With r²SCAN+D4, we obtain for the (0001) surface of La2TeI2 (space group R-3m) a surface energy per unit area of 0.08 J/m2.
With DFT-r2SCAN, we obtain for the (10-2) surface of Mn6AlSi (space group C2/m) a surface energy per unit area of 1.83 J/m2.
Calculations on the (11-1) facet of V47LaN24 (space group Cm, no. 8) with DFT-r2SCAN yield a surface energy per unit area of 2.40 J/m2.
With DFT-r2SCAN, we obtain for the (101) facet of orthorhombic perovskite RuCaO3 a surface energy per unit area of 1.45 J/m2.
Calculations on the (110) facet of Bi7CuNi8Y8 (space group F-43m, no. 216) (spin polarization neglected) with DFT-r2SCAN yield a surface energy per unit area of 1.15 J/m2.
Calculations on the (10-13) facet of ZnTbGe (space group P63/mmc, no. 194) with DFT-r2SCAN yield a surface energy per unit area of 1.35 J/m2.
Calculations on the (110) facet of Bi4Au3Sm3 (space group I-43d, no. 220) (alt. termination) with r²SCAN+rVV10 (remark: may be polar) yield a surface energy per unit area of 1.09 J/m2.
With DFT-r2SCAN, we obtain for the (010) facet of In2Ag2Sr (space group Pnma, no. 62) a surface energy per unit area of 0.78 J/m2.
Calculations on the (110) facet of Pd7W (space group Fm-3m, no. 225) with DFT-r2SCAN yield a surface energy per unit area of 1.84 J/m2.
Calculations on the (110) facet of rock-salt EuO with r²SCAN+rVV10 yield a surface energy per unit area of 1.17 J/m2.
With DFT-r2SCAN, we obtain for the (101) facet of Y4O4S3 (space group Amm2, no. 38) (remark: may be polar) a surface energy per unit area of 0.98 J/m2.
With DFT-r2SCAN, we obtain for the (11-21) facet of Hg5Gd (space group P-62m, no. 189) a surface energy per unit area of 0.53 J/m2.